interstitial Pd impurity in hydrogenated silicon nitride dielectric (amorphous SiN:H, [H] = 20 at.%), charge state +2, ground-state site in each structural model, averaged over models
functional: r2SCAN meta-GGA
remark: the glass is a bond-switching model; the guest binds to a flaw of the glass in some cells
QTAIM charge of Pd: 0.21 e
net spin moment: 0.0 μB

a-In–Ga–Zn–O with cation ratio In:Ga:Zn = 5:1:6, O atom (bonded to 3 In and 1 Zn; 3.58 Å from the defect) at interstitial H (charge -1; as a hydroxyl; nearest metals Zn at 2.4 Å, In at 2.4 Å, Zn at 2.4 Å, In at 2.5 Å and Zn at 2.9 Å)
functional: HSE06 on r²SCAN geometries
remark: such values missed their lab check; a learned potential made the glass; the structure isn't a minimum in HSE06; it may ionize in a larger cell; metals trap two of the electrons, and in HSE06 such forms are almost never as stable as charge +1
¹⁷O C_Q: 1.91 MHz

the reaction Ir(C2H4)2(Cp)* → Ir(C2H4)(Cp)* + C2H4* on Ir(111) precovered with 3.7 NH per nm², 1.61 nm² cell
functional: RPBE//rev-vdW-DF2
remark: the layer has a lower arrangement that the search missed; the search may have missed a lower arrangement of the layer; a lower path, on which other bonds change too, may exist; DFT didn't follow the whole path; it binds differently on the clean surface; the clean surface's value is doubtful
transition-state destabilization relative to the clean surface, both energies referenced to the gas (positive = less stable): 0.75 eV

bare Al(111), ordered monolayer of the alkyne C6H10 (R-C≡CH → RCC* + ½ H2, R = butyl), 4.84 molecules per nm², 1 per cell
functional: optB88-vdW on rev-vdW-DF2 geometries
remark: not checked against measurements; noisy by about 0.05 eV
bare-surface work function Φ_0: 4.26 eV

a-In–Ga–Zn–O with cation ratio In:Ga:Zn = 1:4:1, O atom (bonded to 1 In and 2 Ga; 3.70 Å from the defect) at an O vacancy (charge 0; the missing O was bonded to 3 Ga; nearest metals Ga at 1.5 Å, Ga at 1.7 Å, Ga at 2.5 Å, Ga at 3.3 Å and Ga at 3.5 Å)
functional: r2SCAN meta-GGA
remark: not checked against measurements; a learned potential made the glass; with the core hole its sign may differ
initial-state contribution to the O 1s binding energy shift from the average over O atoms in the defect-free film: 0.46 eV
O 1s binding energy shift in the initial-state approximation, relative to the same atom without the defect: -0.03 eV

α-Al2O3 with a hydroxylated (0001) facet carrying terminal OH at 5.1 nm⁻² and bridged OH at 5.1 nm⁻², surface O atom (bonded to 2 H and Al; donating an H bond to O; 0.3 Å below the adsorbate-free surface's top heavy atom) beside intact adsorbed acetic acid, coverage 0.73 × 10¹⁴ cm⁻²
functional: PBEsol ΔSCF on r²SCAN+rVV10 geometries
remark: a bond of the surface opens
E_B(O 1s) (adsorbate-free surface E_vac = 0, calibrated to one experimental line): 539.40 eV
O 1s BE shift from the substrate signal: 2.89 eV

amorphous ternary oxide containing gallium and zinc in a mole ratio of 5 to 1, Zn atom (bonded to 4 O at 1.92 to 2.13 Å), defect-free quenched configuration #6
functional: r²SCAN with semicore states
remark: such values missed their lab check; a learned potential made the glass
zinc-67 quadrupolar coupling C_Q: 24.5 MHz

pristine Co(0001), W atom (in Cl4W; bonded to 4 Cl, and to 4 Co of the surface) of the adsorbed product of the step WCl5 → WCl4* + Cl*, coverage 1.19 × 10¹⁴ cm⁻²
functional: RPBE ΔSCF on r²SCAN+rVV10 geometries
remark: its lab check passed, but had no case like this; the program warned about the relaxation's electronic state; its calibration, in a metal, may not carry over; the product may have lower forms; about the mean of a spin-split line; less sure for a transition metal in a compound
binding energy of the W 4f7/2 photoemission line (zero at the Fermi level, calibrated using one measured line): 32.30 eV

individual Na atom on the (110) surface of Cu
functional: r²SCAN+rVV10
remark: this method missed its lab check on barriers
activation energy for adatom hopping along the easiest direction: 0.046 eV
hopping diffusion barrier along the second easiest direction: 0.400 eV
exchange diffusion barrier with a surface atom: 0.784 eV

defective SrZrO3 (perovskite, 8 f.u. cell, 1 Zr vacancy + 2 O vacancies), most stable configuration found, fully relaxed, P1 symmetry, pseudocubic a ≤ b ≤ c
functional: DFT-LDA
remark: the same calculation in PBEsol on the r2SCAN+rVV10 structure missed its lab check; the perovskite cell is partly reconstructed
high-frequency dielectric constant along a: 4.19
ε_∞ (E ∥ b): 4.21
ε_∞ along c: 4.17

SiHF* → SiH* + F* on Co/Si-terminated CoSi2(110)
functional: r²SCAN+rVV10//rev-vdW-DF2
remark: the same calculation in rev-vdW-DF2 missed its lab check
reaction barrier measured from the adsorbed reactant: 0.71 eV

free-standing (001) slab of antipolar orthorhombic (Pbca) HfO2 with 6 cation layers, indexed on a 10.0 × 5.2 × 5.0 Å cell, bare, doped with 2 N for O and 1 O vacancy per 52 Å² cell, dopants in the second cation layer
functional: LDA on r²SCAN+rVV10 geometries
remark: not checked against measurements; includes a move of the O vacancy to the surface
nitrogen incorporation energy with uptake of NH3 and release of H2O: 2.592 eV per N
dopant-induced shift in the vacuum-level step ΔE_vac (dopant side minus far side): -0.09 eV